formula & symmetry & case & experimental value & method & remark & result \\
\hline
arsenic & - & atomically thin sheet, +1% biaxial strain in its plane & - & GGA-PBEsol & doubtful: the gap is so narrow that the bands may be crossed or inverted & calculated band gap 0.1 eV \\
Mo3WS8 & Imm2 & - & - & r2SCAN+D3(BJ) & - & lattice constant a 3.169 Å; lattice constant b 24.67 Å; lattice constant c 5.490 Å; density 5.633 g/cm³; mean distance to the nearest neighbour 2.400 Å; shortest distance from S to its first shell of neighbours 2.397 Å \\
Ba2CuS3 & P-6, No. 174 & - & - & SevenNet-l3i5 (machine-learned potential) & - & formation energy -1.2 eV per atom \\
face-centered cubic titanium & - & - & - & r²SCAN & - & density of states within about 0.2 eV of the Fermi level 1.570 states/eV per atom; mean Fermi velocity 3.466 10⁵ m/s; energy relative to the hcp structure 70.89 meV/atom \\
GaN & P63/mmc & - & GaN (wurtzite, P63mc): Debye temperature = 600 K & PET-OMat-S (machine-learned potential) & - & elastic Debye temperature 527.1 K \\
InGaS3 & R3c & +3% biaxial strain in the (0001) plane & - & SevenNet-l3i5+D3(BJ) (machine-learned potential) & without LO-TO splitting & highest zone-center phonon frequency 322 cm⁻¹ \\
Zn4SSeTe2 & Pm, No. 6 & - & - & r²SCAN & - & calculated smallest direct gap 0.817 eV \\
Au2P3 & C2/m, No. 12 & +1.5% uniaxial strain along [001] & - & r²SCAN & - & longest distance from P to its first shell of neighbours 2.352 Å; mean transverse strain -0.487 % \\
PbSi4C5 & R3m, No. 160 & - & - & GGA-PBE & without LO-TO splitting & highest zone-center phonon frequency 899 cm⁻¹ \\
RbLiSO & P3m1, No. 156 & - & - & GGA-PBE & - & volume 23 Å³ per atom \\
BaLaAu10 & Pmmm, No. 47 & - & - & PET-MAD-S 1.6 (machine-learned potential) & - & shear modulus (Hill average) 8.07 GPa; Young's modulus (Hill average) 23.54 GPa \\
KNaZn2F6 & Fm-3m, No. 225 & at 3 GPa & - & PBE+D3(BJ) & - & volume 13 Å³ per atom \\
GaB5N4As2 & P3m1 & at 8 GPa & - & r²SCAN & doubtful & density of states within about 0.4 eV of the Fermi level 0.100 states/eV per atom \\
InGaSe2 & R3m, No. 160 & - & - & vdW-DF-cx & - & hole mass (harmonic mean over directions) 0.111 m_e; shear modulus (Hill average) 17.32 GPa; Young's modulus (Hill average) 43.63 GPa; elastic constant C11 75.49 GPa; elastic constant C12 22.87 GPa \\
TaNbC2 & C2/m & R-3m order & - & PET-MAD-S 1.6 (machine-learned potential) & - & volume 11 Å³ per atom \\
NbW2MoSe8 & Pmm2, No. 25 & +3% uniaxial strain along [001] & - & PBE+D3(BJ) & - & lattice constant a 3.298 Å; lattice constant b 12.57 Å; lattice constant c 5.920 Å; density 8.038 g/cm³; mean distance to the nearest neighbour 2.545 Å; shortest distance from Se to its first shell of neighbours 2.537 Å \\